crystal & symmetry & method & remark & energy of formation [eV per atom] & experiment \\
\hline
InGa3AlPAs4 & Cm & DFT-r2SCAN & - & -0.48 & - \\
Ta3NbP4 & C2 & DFT-PBE & - & -0.98 & - \\
Li2AuF5 & Cmcm & PET-MAD-S 1.6 (machine-learned potential) & - & -2.13 & - \\
ZnSnO3 & C2/m & DFT-r2SCAN & - & -1.70 & - \\
Ga3Ge2 & R-3m & rev-vdW-DF2 & doubtful: it includes the strain energy of another functional's geometry & 0.11 & - \\
rutile-type SiO2 & - & DFT-PBE & doubtful: it includes the strain energy of another functional's geometry & -2.61 & formation enthalpy = -874.4 kJ/mol (stishovite, 298 K) \\
SiGe3O8 & Immm & SevenNet-0 (machine-learned potential) & - & -1.88 & - \\
chalcopyrite ZnGeAs2 & I-42d & DFT-PBEsol & - & -0.13 & formation enthalpy = -73.2 kJ/mol \\